DFT results

At the BEEF-vdW on rescaled rev-vdW-DF2 geometries level, outward diffusion of N at the Si-terminated C49-TiSi2(021) surface (axes a < c < b, the most weakly bound atom of an adsorbed layer of 9.8 N atoms/nm² (8 per cell), with the others left on the surface, from its most stable site up to 2.37 Å deep to that on the surface) (remark: not checked against measurements; the real surface would probably be partly covered by its own adatoms; the layer reconstructs the surface, and other reconstructions may be lower; a whole plane shifted sideways, so it may depend on the slab's size; a lower route may have been missed; the highest saddle may be that of a move along the surface) shows an overall activation barrier Ea (not ZPE-corrected) of 0.72 eV.
According to ωB97M-V//r²SCAN+rVV10, the reaction N-H* + MoO2Cl2 → N-MoO2Cl* + HCl (first ligand exchange) on aminated monoclinic HfO2(001), with 3.8 bridging NH2 and 3.8 bridging OH per nm² (1.06 nm² surface cell) (remark: r2SCAN+rVV10 missed its lab check on barriers; a higher saddle may lie on the way; a lower path may exist; the path ends above the lowest product, and the step's own rise may be far lower) has an overall energy barrier including desorption (largest rise from any state to a later one) of 2.15 eV.